crystal	case	theory	remark	net Bader charge of the adsorbate [e]	ΔΦ (after minus before adsorption) [eV]	harmonic ν_max of the adsorbate [cm⁻¹]
Mo(C₆H₆)₂ adsorbed on Mo(110) with a precoverage of 9.1 NH nm⁻²	1.75 nm² cell	rev-vdW-DF2	the layer rearranges into a higher form than its reference, and a lower one may exist	-0.79	0.04	3081